[rVV10] monoclinic C10H10O2S2 (C2/c), (010) in-plane biaxial strain of -0.75%: calculated energy band gap = 3.36 eV
[PBEsol] tetragonal La5AgSe8 (I-4): calculated energy band gap = 1.29 eV
[LDA] triclinic C26H26Br2N2S3 (P-1): calculated energy band gap = 0.96 eV
[OFR2] monoclinic Ta3Ir2PdGaAlIn (Pm): calculated energy band gap = 0.00 eV